compound, symmetry, functional, volume [Å³ per atom]
Co5MoTi6, Cmmm, r2SCAN+rVV10, 13.2
As2Bi3Ca3PS2Se, P1, HSE06 hybrid DFT, 25.9
ordered Cd0.5Zn0.5Te, I-42d, SCAN+rVV10, 30.9
C6Nb5Ti, C2/m, PET-OMat-S (machine-learned potential), 11.2
CdHg4SeSTe3, Pm, Stillinger-Weber (force field), 30.7
F8Lu2Sr, C2/m, DFT (PBEsol), 12.7
CaGaIrSn, Cmc2_1, r2SCAN meta-GGA, 20.6
H3NbSe6Ta2, Cm, PET-MAD-S 1.6+D3(BJ) (machine-learned potential), 16.8